Crystal  Symmetry  Functional  Remark  Result
Co1 Mn1 Ni2 O6  R3  r²SCAN+U  -  max. atomic moment 2.54 Bohr magnetons; μ_0M 0.25 T; ferromagnetic stabilization energy relative to the lowest competing magnetic order -26 meV per magnetic atom
Cs6 Li1 Pb8  R-3  r²SCAN+rVV10  -  max. atomic moment 0.06 Bohr magnetons; μ_0M 0.01 T; absolute value of the spin polarization at E_F 63 %
Li2RhF  R-3m  r²SCAN  -  max. atomic moment 0.36 Bohr magnetons; absolute value of the spin polarization at E_F 25 %
CoBe  Pm-3m  r²SCAN  -  max. atomic moment 0.51 Bohr magnetons; μ_0M 0.31 T; absolute value of the spin polarization at E_F 64 %
manganese germanium phosphide chalcopyrite  -  r²SCAN+rVV10  -  max. atomic moment 3.88 Bohr magnetons; μ_0M 0.00 T; ferromagnetic stabilization energy relative to the lowest competing magnetic order -212 meV per magnetic atom
W2MoMnB4  Pmm2  r²SCAN  -  max. atomic moment 2.52 Bohr magnetons; μ_0M 0.39 T; absolute value of the spin polarization at E_F 11 %; ferromagnetic stabilization energy relative to the lowest competing magnetic order 8 meV per magnetic atom
Co2 Ge2 Li3  R-3m  r²SCAN  -  max. atomic moment 0.96 Bohr magnetons; μ_0M 0.00 T; absolute value of the spin polarization at E_F 0.0 %; ferromagnetic stabilization energy relative to the lowest competing magnetic order -20 meV per magnetic atom
Eu1 N2 Nb1  R-3m  r²SCAN  -  max. atomic moment 6.47 Bohr magnetons; μ_0M 0.00 T; absolute value of the spin polarization at E_F 0.0 %; ferromagnetic stabilization energy relative to the lowest competing magnetic order -9 meV per magnetic atom
B4 Ce1 Fe1  Cmmm  r²SCAN  -  max. atomic moment 1.87 Bohr magnetons; μ_0M 0.00 T; absolute value of the spin polarization at E_F 0.0 %; ferromagnetic stabilization energy relative to the lowest competing magnetic order -6 meV per magnetic atom
Cd2 Y1  I4/mmm  GGA-PBE  -  max. atomic moment 0.14 Bohr magnetons; μ_0M 0.00 T; absolute value of the spin polarization at E_F 0.0 %; ferromagnetic stabilization energy relative to the lowest competing magnetic order -1 meV per magnetic atom
La3 Sn1  Pm-3m  r²SCAN+rVV10  -  max. atomic moment 0.14 Bohr magnetons; ferromagnetic stabilization energy relative to the lowest competing magnetic order 3 meV per magnetic atom
Hg1 Nb3  Pm-3n  r²SCAN  the magnetic order is undecided  max. atomic moment 0.16 Bohr magnetons; μ_0M 0.13 T; absolute value of the spin polarization at E_F 27 %; ferromagnetic stabilization energy relative to the lowest competing magnetic order 0.8 meV per magnetic atom
Al1 Mn1 Os2  Fm-3m  r²SCAN  -  max. atomic moment 2.73 Bohr magnetons; μ_0M 0.00 T; absolute value of the spin polarization at E_F 0.0 %; ferromagnetic stabilization energy relative to the lowest competing magnetic order -42 meV per magnetic atom
Th3Bi2Te  P4/mmm  r²SCAN+rVV10  -  max. atomic moment 0.38 Bohr magnetons; μ_0M 0.04 T; absolute value of the spin polarization at E_F 16 %; ferromagnetic stabilization energy relative to the lowest competing magnetic order 37 meV per magnetic atom
PdPt  P63/mmc  r²SCAN  -  max. atomic moment 0.44 Bohr magnetons; μ_0M 0.30 T; absolute value of the spin polarization at E_F 34 %; ferromagnetic stabilization energy relative to the lowest competing magnetic order 3 meV per magnetic atom
Ru1 Ta1 V1  I4mm  r²SCAN  the magnetic order is undecided  max. atomic moment 0.44 Bohr magnetons; μ_0M 0.00 T; absolute value of the spin polarization at E_F 0.0 %; ferromagnetic stabilization energy relative to the lowest competing magnetic order -4 meV per magnetic atom
Nb1 O2 Ti1  R-3m  r²SCAN  the magnetic order is undecided  max. atomic moment 0.07 Bohr magnetons; μ_0M 0.03 T; absolute value of the spin polarization at E_F 21 %; ferromagnetic stabilization energy relative to the lowest competing magnetic order 1 meV per magnetic atom
CaCu5-type YNi5  -  r²SCAN+rVV10  -  max. atomic moment 0.51 Bohr magnetons; μ_0M 0.28 T; absolute value of the spin polarization at E_F 51 %; ferromagnetic stabilization energy relative to the lowest competing magnetic order 27 meV per magnetic atom
Lu2Fe2Ga  Immm  r²SCAN  -  max. atomic moment 2.28 Bohr magnetons; μ_0M 0.00 T; absolute value of the spin polarization at E_F 0.0 %; ferromagnetic stabilization energy relative to the lowest competing magnetic order -61.6 meV per magnetic atom
TiNi2Si2  I4/mmm  r²SCAN  the magnetic order is undecided  max. atomic moment 0.12 Bohr magnetons; μ_0M 0.07 T; absolute value of the spin polarization at E_F 15 %; ferromagnetic stabilization energy relative to the lowest competing magnetic order 0.8 meV per magnetic atom
Cr1 I1 S1  P4_2/mmc  r²SCAN  -  max. atomic moment 2.86 Bohr magnetons; μ_0M 0.47 T; ferromagnetic stabilization energy relative to the lowest competing magnetic order 8 meV per magnetic atom
Zr2IrN2  I4/mmm  r²SCAN  the magnetic order is undecided  max. atomic moment 0.12 Bohr magnetons; μ_0M 0.03 T; absolute value of the spin polarization at E_F 22 %; ferromagnetic stabilization energy relative to the lowest competing magnetic order 2 meV per magnetic atom
Ba1 Cd1 Ga1  P-6m2  r²SCAN+rVV10  -  max. atomic moment 0.08 Bohr magnetons; μ_0M 0.00 T; absolute value of the spin polarization at E_F 0.0 %; ferromagnetic stabilization energy relative to the lowest competing magnetic order -6 meV per magnetic atom
Ni2 P2 Sc1 Ti1  P2_1/m  r²SCAN  the magnetic order is undecided  max. atomic moment 0.35 Bohr magnetons; μ_0M 0.11 T; absolute value of the spin polarization at E_F 7 %; ferromagnetic stabilization energy relative to the lowest competing magnetic order 1 meV per magnetic atom
Co1 Sb1 Sc1  Pnma  r²SCAN  -  max. atomic moment 1.23 Bohr magnetons; μ_0M 0.21 T; absolute value of the spin polarization at E_F 8 %; ferromagnetic stabilization energy relative to the lowest competing magnetic order 40 meV per magnetic atom
Mn3PdN antiperovskite  -  r²SCAN  -  max. atomic moment 3.32 Bohr magnetons; μ_0M 0.00 T; absolute value of the spin polarization at E_F 0.0 %; ferromagnetic stabilization energy relative to the lowest competing magnetic order -104 meV per magnetic atom
TiH  P63/mmc  r²SCAN  the magnetic order is undecided  max. atomic moment 0.29 Bohr magnetons; μ_0M 0.32 T; absolute value of the spin polarization at E_F 10 %; ferromagnetic stabilization energy relative to the lowest competing magnetic order 2 meV per magnetic atom
Cu3Au-type La3In  -  r²SCAN+rVV10  the magnetic order is undecided  max. atomic moment 0.15 Bohr magnetons; μ_0M 0.06 T; absolute value of the spin polarization at E_F 15 %; ferromagnetic stabilization energy relative to the lowest competing magnetic order 0.0 meV per magnetic atom
CaCu5-type lanthanum pentanickel  -  GGA-PBEsol  the magnetic order is undecided  max. atomic moment 0.33 Bohr magnetons; μ_0M 0.18 T; absolute value of the spin polarization at E_F 25 %; ferromagnetic stabilization energy relative to the lowest competing magnetic order 3 meV per magnetic atom
As1 F6 Fe1  R3  r²SCAN+U  -  max. atomic moment 4.03 Bohr magnetons; μ_0M 0.00 T; ferromagnetic stabilization energy relative to the lowest competing magnetic order -15.2 meV per magnetic atom
In2 Li1 Ti3  P2/m  r²SCAN  -  max. atomic moment 0.93 Bohr magnetons; μ_0M 0.00 T; absolute value of the spin polarization at E_F 0.0 %; ferromagnetic stabilization energy relative to the lowest competing magnetic order -65 meV per magnetic atom
Bi2 Ru1 Ti6  P-62m  r²SCAN  -  max. atomic moment 0.50 Bohr magnetons; μ_0M 0.00 T; absolute value of the spin polarization at E_F 0.0 %; ferromagnetic stabilization energy relative to the lowest competing magnetic order -5 meV per magnetic atom